DFT results

bare C54-TiSi2(001), Mo atom (bonded to O and 4 Cl, and to 2 Si and Ti of the surface) of intact adsorbed MoOCl4, coverage 0.64 per nm² by r2SCAN ΔSCF on r2SCAN+rVV10 geometries (remark: not checked against measurements; the thin slab distorts; the surface is metastable, as it has a lower form; partly dissociated, with a bond stretched by over 18%; at best metastable, as a reacted form is lower; about the mean of a spin-split line; less sure for a transition metal in a compound) => ΔBE(Mo 3d5/2) vs. Mo bonded to O and 4 Cl in MoOCl4(g) (adsorbate-free surface work function added) -7.80 eV, initial-state part of the Mo 3d5/2 shift (relative to Mo bonded to O and 4 Cl in gaseous MoOCl4, after adding the adsorbate-free surface's work function) -4.65 eV, final-state (screening) part of the Mo 3d5/2 shift (relative to Mo bonded to O and 4 Cl in gaseous MoOCl4, after adding the adsorbate-free surface's work function) -3.15 eV